crystal & space group & system & functional & remark & result \\
\hline
monoclinic hafnium oxide & P2$_{1}$/c, No. 14 & aluminum-for-hafnium substitution complexed with a tin-for-hafnium substitution, charge -3 & DFT-r2SCAN & - & Bader partial charge q on one oxygen atom lying 3.1 Å from the defect center -1.41 e; mean Bader charge per atom for 3 O atoms lying 3.2 Å from the defect center -1.31 e; Bader partial charge q on one oxygen atom lying 3.3 Å from the defect center -1.29 e; Bader partial charge q on one oxygen atom lying 3.4 Å from the defect center -1.43 e; Bader partial charge q on one oxygen atom lying 3.8 Å from the defect center -1.42 e; Bader partial charge q on one oxygen atom lying 4.1 Å from the defect center -1.33 e \\
amorphous Al$_{2}$O$_{3}$ with 7.2 OH per 100 Å² of surface & - & reaction OH* + Hacac → acac* + H2O (Hacac = acetylacetone (enol)), 1.11 nm² cell & ωB97M-V//r2SCAN+rVV10 & not checked against measurements; one patch of a glass that a learned potential made; other bonds change too; the slab has a lower form & ΔE$_{rxn}$ (separated reactants → adsorbed products) -1.24 eV; energy of the separated products relative to the separated reactants -0.36 eV; desorption energy E$_{des}$ of the gas-phase product 0.88 eV \\
a-InGaZnO (In:Ga:Zn = 2:1:2) & - & O atom (of a hydroxyl; neighbours In at 2.21 Å (which has 5 O), In at 2.25 Å (6 O); H at 0.968 Å; 0.97 Å from the defect) at interstitial H (charge -1; as a hydroxyl; nearest metals In at 2.6 Å, In at 2.6 Å, Zn at 2.7 Å, Zn at 2.8 Å and Zn at 3.0 Å) & r2SCAN ΔSCF & a learned potential made the glass; it may ionize in a larger cell; metals trap two of the electrons, and in HSE06 such forms are almost never as stable as charge +1; includes a lasting rearrangement of the glass; without the cell's charged background, about 0.2 eV higher per unit of positive charge & O 1s chemical shift in binding energy, referenced to the average of all O sites in the defect-free film 1.23 eV \\
wurtzite gallium nitride & P6$_{3}$mc, No. 186 & interstitial nitrogen, in its lowest form at each charge & DFT-r2SCAN & not checked against measurements & (0/−1) defect level above the top of the valence band 2.04 eV; linear pressure coefficient of ε(0/-1) − E$_{VBM}$ 2 meV/GPa; pressure dependence of the (0/-1) level depth below E$_{C}$, d(E$_{C}$ − E$_{T}$)/dP 34 meV/GPa \\
V_O in a-Ga-Zn-O (Ga:Zn = 1:2) & - & - & HSE06 (relaxed in HSE06) & a learned potential made the glass; not checked against measurements; the RPA puts such levels lower in energy & standard deviation of the ε(+2/0) transition level across defect sites 0.25 eV; site-to-site standard deviation of the +2/0 thermodynamic transition level, allowing any energy-lowering hop in each charge state 0.23 eV; standard deviation over sites of the +2/0 transition level, both charges at one site 0.23 eV \\
non-crystalline In-Ga oxide of metal composition In:Ga = 3:1 & - & Ga atom (bonded to 4 O at 1.83 to 1.91 Å) (the lower in coupling of 2 such), defect-free, quenched sample 3 & HSE06 on r2SCAN geometries & such values missed their lab check; a learned potential made the glass; the sign means little, as η is near 1 & ⁷¹Ga quadrupole coupling constant (C_Q) -9.2 MHz \\
SnO$_{2}$:Zr (P42/mnm, 4.17% of the Sn sublattice, [Zr] = 1.1×10²¹ cm⁻³) & - & periodic array of neutral dopants, at the undoped r2SCAN lattice, no spin-orbit coupling & LAK on r2SCAN geometries & not checked against measurements & mean energy of the second-lowest Zr d level in the conduction band (above the valence band edge) 5.59 eV; bottom of the second-lowest Zr d level in the conduction band (above the valence band edge) 4.95 eV; top of the second-lowest Zr d level in the conduction band (above the valence band edge) 5.90 eV; filling of the second-lowest Zr d level in the conduction band 0.0 %; share on Zr of the second-lowest Zr d level in the conduction band 59 % \\
B2 ruthenium aluminide & Pm$\bar{3}$m, No. 221 & - & TASK & not checked against measurements & Fermi surface area (both spin channels included) 55.1 Å⁻²; average Fermi velocity 7.78 ×10⁵ m/s; density of states at the Fermi level 0.734 states/(eV atom) \\
gaseous OsI3 & - & name: osmium triiodide & r2SCAN-D4//ωB97X-D3(BJ) & - & ΔE(quartet → sextet) excluding zero-point energy 0.35 eV; ΔE$_{el}$(quartet → doublet) 0.56 eV \\
transformation of H$_{3}$PO$_{4}$ plus Si(OH)$_{3}$(OBF$_{2}$) into P(O)(OH)$_{2}$(OBF$_{2}$) plus Si(OH)$_{4}$ under aqueous conditions & - & undissociated molecules at 1 mol/L in pure water, no explicit solvent & ωB97M-V/SMD//B3LYP-D4 & checked against only a few measurements & Gibbs free energy of reaction at 25 °C 18.0 kJ/mol; electronic reaction energy ΔE 19.8 kJ/mol \\
rock salt magnesium oxide & - & phosphorus-for-oxygen substitution, charge +2, spin 1/2, about C2 symmetry, nucleus: O with 6 Mg at 2.07 to 2.14 Å, 3.24 Å from the atom with the most spin, mean of 2 alike & DFT-HSE06 & this charge is never the stable one & a$_{iso}$(¹⁷O) -4.24 MHz; anisotropic ¹⁷O hyperfine coupling constant b (A∥ = a + 2b) -2.52 MHz; quadrupolar coupling constant χ of oxygen-17 0.52 MHz; nuclear quadrupole coupling asymmetry η 0.51; site spin magnetisation (Voronoi-cell integration) 0.014 electrons; s-projected spin magnetization within the atom's PAW sphere 0.001 electrons \\
elementary step *IrCl(CO)$_{3}$ + *Al → *Ir(CO)$_{3}$ + *AlCl on the Al–Ir-terminated (110) surface of IrAl & - & - & optB88-vdW//rev-vdW-DF2 & this method puts whole depositions too far uphill & ΔE$_{r}$ (each adsorbed species calculated separately) -1.69 eV \\